Simulation summary

## HCOOH(ads) on Ru(101̄5) with an initial EtCp coverage of 1.8 per nm², 1.69 nm² cell
rev-vdW-DF2 results
remark: an adsorbed state may be short-lived
shortest O–Ru bond length between adsorbate and surface: 2.01 angstrom
shortest C–Ru bond length between adsorbate and surface: 2.12 angstrom
maximum O-C bond length within the adsorbate: 1.44 angstrom
intramolecular C–H bond length of the adsorbed species: 1.10 angstrom
intramolecular O–H bond length of the adsorbed species: 0.99 angstrom